Calculated properties

formula	system	method	remark	O projectile depth at deepest penetration (from the topmost host atom, positive downward) [Å]	projectile–Cu distance of closest approach [Å]
clean Cu(111)	one impact of a neutral 5 eV O atom, impacting along the normal, in-plane distances 0.71 Å and 1.90 Å from two uppermost Cu atoms, at 0 K	r2SCAN molecular dynamics	one trajectory, not a mean	-0.93	1.32